compound & symmetry & system & theory & remark & result \\
\hline
aqueous acid–base equilibrium [Mn(OH)3(H2O)3] ⇌ H⁺ + [Mn(OH)4(H2O)2]⁻ & - & - & r²SCAN-D4/SMD//B3LYP-D4 with no outer waters and a literature proton hydration energy & the same calculation in ωB97M-V/SMD missed its lab check; the method's mean absolute error on like measurements is 4.0 log units; a structure keeps a stray imaginary mode & pKa (25 °C) 9.6 \\
layered hexagonal polymorph of AlN (kept unbuckled) with calcium on 18.8% of the metal sites and 6.25% of the nitrogen sites vacant for charge balance & - & fully relaxed, single Al39Ca9N45 SQS & DFT (LDA) & not checked against measurements & a-axis lattice constant 3.364 Å; c 4.325 Å \\
vacant O site near the boundary between non-crystalline La2O3 and non-crystalline SiO2 & - & 1.8 Å into the amorphous La2O3 from interface 1, total charge 0, reaction: the O vacancy + H2 → 2 H on its cations & HISS & one path at one site in one model; a lower spin state wasn't relaxed; not checked against measurements & ΔE‡ (forward) 0.22 eV \\
Si & - & Pt_Si–H_i complex, charge 0, spin 1/2, about Cs symmetry, nucleus: Si with 4 Si at 2.35 to 2.36 Å, 3.95 Å from the atom with the most spin, mean of 2 alike & DD-PBE0 on HSE06 geometries & the isotropic part lacks core polarization & ²⁹Si a_iso -14.7 MHz; A_dip(²⁹Si) (A∥ = A_iso + 2A_dip) -2.99 MHz \\
(110) slab in vacuum with 10 cation layers cleaved from bulk rock-salt MgO (space group Fm-3m) & - & under -2% biaxial strain, clean surfaces & r²SCAN+rVV10 & not checked against measurements & average net cation charge from Bader analysis in cation layer 1 from the surface, mean of both surfaces 1.65 e; average net cation charge from Bader analysis in cation layer 2 from the surface, mean of both surfaces 1.66 e; average net cation charge from Bader analysis in cation layer 3 from the surface, mean of both surfaces 1.66 e; average net cation charge from Bader analysis in cation layer 4 from the surface, mean of both surfaces 1.66 e; average net cation charge from Bader analysis in cation layer 5 from the surface, mean of both surfaces 1.66 e \\
amorphous SiO2 (densified) & - & one NH3 molecule & r²SCAN+rVV10 & not checked against measurements; the glass is a bond-switching model & solution energy at the most stable site (relative to the free gas, negative if bound, median of 5 cells) -0.62 eV; zero-point-corrected solution energy at the lowest-energy site (gas-phase reference, negative when bound, median over 5 cells) -0.47 eV \\
bixbyite In2O3 & Ia-3 & V_O–H_i complex, total spin moment of 0 μB in the +3 charge state and 1 μB in the +2 charge state & DFT-r2SCAN & one charge is never the lowest (negative U); the pair isn't bound at some charges; this method missed its lab check & (+3/+2) CTL above the VBM 1.43 eV; (+3/+2) CTL below the CBM 0.24 eV \\
single Cu adatom at an A-type step on Cu(111) with Sb in every other edge site & - & - & transition-state theory on PBEsol with r²SCAN+rVV10's prefactor & the same calculation in r2SCAN+rVV10 missed its lab check on barriers; the adatom is metastable, as it's lower once it enters or rearranges the surface; the added element's arrangement is assumed & rate constant k(25 °C) per path for hops along the step's lower edge 1.9e+08 s⁻¹; rate constant k(100 °C) per path for hops along the step's lower edge 1.3e+09 s⁻¹; rate constant k(250 °C) per path for hops along the step's lower edge 1.2e+10 s⁻¹; rate constant k(400 °C) per path for hops along the step's lower edge 4.3e+10 s⁻¹ \\